First-principles data

optB88-vdW//rev-vdW-DF2 gives CHCCHCH(O)CCHC(ads) → CHCCH(O)CHCCH(ads) + C(ads) on Rh(100) (remark: the same calculation in rev-vdW-DF2 missed its lab check) an E_a from the adsorbed reactant of 1.05 eV.

r2SCAN+rVV10//rev-vdW-DF2 gives the reaction HCOOH* → HCO* + OH* on Ru(0001) precovered with 1.3 dmpd per nm² (1.59 nm² cell, dmpd: 2,4-dimethylpentadienyl) (remark: the same calculation in rev-vdW-DF2 missed its lab check on clean surfaces' barriers; the clean surface's cell may differ in width) a ΔE_TS relative to the clean surface (gas-phase reference for both) of 0.05 eV.